Simulation summary

LiCaAs [Pnma], (001) surface, 3.9 Å film by HSE06+BSE -> Eb^exc of the direct-exciton ground state 0.893 eV, first bright exciton energy EX 0.548 eV
Sr2SiF8 [No. 12] by HSE06+BSE -> Eb^exc of the direct-exciton ground state 1.377 eV, first bright exciton energy EX 7.483 eV, BSE refractive index at 589 nm 1.468